[LDA] HfN (F-43m): D(E) averaged from about 0.2 eV below to about 0.2 eV above E_F = 0.320 states/eV per atom
[GGA-PBEsol] BiVSe4 (Cmmm): D(E) averaged from about 0.2 eV below to about 0.2 eV above E_F = 0.739 states/eV per atom, DOS spin polarization near E_F = 39.43 %, maximum site-projected spin moment = 0.968 μ_B
[r²SCAN] L12 TiCo3 (Pm-3m) (remark: doubtful): D(E) averaged from about 0.2 eV below to about 0.2 eV above E_F = 0.812 states/eV per atom, mean Fermi velocity ⟨v_F⟩ = 2.883 10⁵ m/s, DOS spin polarization near E_F = -91.31 %, maximum site-projected spin moment = 1.254 μ_B
[GGA-PBEsol] Mn3B (Cmcm) (remark: doubtful): D(E) averaged from about 0.2 eV below to about 0.2 eV above E_F = 1.122 states/eV per atom
[r²SCAN] VCrSi2 (P21): D(E) averaged from about 0.2 eV below to about 0.2 eV above E_F = 0.668 states/eV per atom
[rSCAN] Mn6Ga2CN (P4/mmm), -0.75% [001] uniaxial strain: D(E) averaged from about 0.2 eV below to about 0.2 eV above E_F = 0.556 states/eV per atom, DOS spin polarization near E_F = -40.82 %, maximum site-projected spin moment = 3.020 μ_B
[GGA-PBE] B1 ZrN: D(E) averaged from about 0.2 eV below to about 0.2 eV above E_F = 0.338 states/eV per atom, mean Fermi velocity ⟨v_F⟩ = 10.13 10⁵ m/s
[GGA-PBE] B2 AuMg (Pm-3m): D(E) averaged from about 0.2 eV below to about 0.2 eV above E_F = 0.289 states/eV per atom, mean Fermi velocity ⟨v_F⟩ = 13.37 10⁵ m/s